- V_Si on Si-terminated C11b MoSi₂(101), lowest-energy termination, no surface reconstruction: DFT (r2SCAN) (remark: not checked against measurements; this ideal face wouldn't be stable in equilibrium; may not be converged with the cell's size) E_f,eff (300 °C, stoichiometric bulk reference) 1.68 eV